Calculated properties

rock-salt nickel monoxide / rev-vdW-DF2 (remark: not the ground state) / N(E) within ~0.2 eV of EF 0.870 states/eV per atom / average vF 3.458 10⁵ m/s / spin polarisation near the Fermi level -18.55 % / maximum atom-resolved spin moment 1.049 μB [experiment: ordered moment 1.9 μB (for Ni)]